DFT results

| crystal | case | method | remark | result |
|---|---|---|---|---|
| otherwise H-terminated 4H-SiC(0001) with bilayer steps | reaction BH3(g) → BH2* + H* (dissociative adsorption) at two neighbouring atoms of a step's edge (bare C and bare C), 2.62 nm² simulation cell | r2SCAN+rVV10 | - | d(B–C) at the TS (bond formed) 1.60 Å; d(H–C) at the TS (bond formed) 2.80 Å; transition-state interatomic distance of the B–H bond broken in the reaction 1.23 Å; lower bound on ν$_{imag}$ at the transition state 422 cm-1 |
| methyl-functionalized amorphous SiO$_2$ (model of SiOCH) with 2.8 Si-CH$_3$/nm² and 1.4 OH/nm² | reaction O-[C3H9Si]* + AlEt3 → O-AlEt2* + [C3H9Si]Et (AlEt3 = triethylaluminium) at a full inhibitor layer of (dimethylamino)trimethylsilane (bound by SiMe3(NMe2) + H* → SiC3H9* + C2H7N; 0.7 per nm²), 1.45 nm² periodic slab model | ωB97M-V//r2SCAN+rVV10 | not checked against measurements; one patch of a glass that a learned potential made; the slab may have a lower form | ΔE$_{TS}$ (vs. separated reactants) 0.71 eV; E$_{TS}$ − E$_{IS}$, with the adsorbed state as initial state (IS) 1.61 eV; reaction energy to the adsorbed products, relative to the separated reactants -1.10 eV; ΔE$_{rxn}$ (separated reactants → separated products) -0.67 eV |
| polar orthorhombic ZrO$_2$ (space group 29) with a cation-site Ti fraction of 12.5% | mechanically free, single Zr$_{28}$Ti$_4$O$_{64}$ SQS, monodomain, long axis as 1, polarization as 3, sign of P taken from the fluorite reference | r2SCAN+rVV10 | not checked against measurements; uncertain, as one strain is very soft | piezoelectric tensor component d$_{33}$ -5.5 pm/V; piezoelectric tensor component d$_{31}$ -16.0 pm/V; piezoelectric tensor component d$_{32}$ -4.6 pm/V; piezoelectric tensor component d$_{15}$ -8.0 pm/V; piezoelectric tensor component d$_{24}$ 7.4 pm/V |
| an isolated pair of neutral Be and S atoms | lowest electronic state found, spin-unrestricted | scalar-relativistic r2SCAN | - | expectation value of S² at a separation of 0.7 Å 0.00; expectation value of S² at a separation of 0.8 Å 0.00; expectation value of S² at a separation of 0.9 Å 0.00; expectation value of S² at a separation of 1 Å 0.00; expectation value of S² at a separation of 1.1 Å 0.00; expectation value of S² at a separation of 1.2 Å 0.00 |
| interstitial C near the interface of SiO2 on 4H-SiC(11-20) | 0.9 Å into the amorphous SiO2 from interface 1, bonded to 1 C + 2 Si at charge +2, bonded to 1 C + 2 Si at charge -2, Fermi level at the VBM of 4H-SiC, against graphite | DFT (r2SCAN) | one site in one model; includes a wider rearrangement of the stack; not checked against measurements | formation energy, charge state 0 4.17 eV |
| epitaxial Ti strained to the in-plane lattice of W(100) | 2-ML overlayer | r2SCAN+rVV10 | the slab's magnetism may be an artefact | work function (WF) 3.27 eV; shortest interfacial bond length to substrate W 2.75 Å; Bader partial charge per atom in the first layer 0.78 e; absolute value of the Hirshfeld-projected spin moment per atom, top layer 0.00 μB; d-band center of the topmost atomic layer (E$_F$ = 0) 1.20 eV |
| amorphous Al$_2$O$_3$ surface with an OH density of 7.2 nm⁻² | Mo(CO)6 adsorbed on a full inhibitor layer of pyridine (bound by pyridine → pyridine*; 0.9 per nm²), 1.11 nm² periodic slab model | ωB97M-V//r2SCAN+rVV10 | not checked against measurements; one patch of a glass that a learned potential made; the slab has a lower form | energy change on adsorption of the intact molecule (negative if bound) -0.94 eV |
| 1L-MoS$_2$ after adsorption of 8.6 Cl/nm² | reaction 1/2 Cl2(g) → Cl(surface), in-plane supercell area: 1.40 nm2 | rev-vdW-DF2//r2SCAN+rVV10 | not checked against measurements; a rebuilt layer, which a real surface needn't reach | mean ΔE$_{rxn}$ from zero up to this coverage 0.08 eV; mean reaction energy between 2.9 nm⁻² and this coverage -0.14 eV |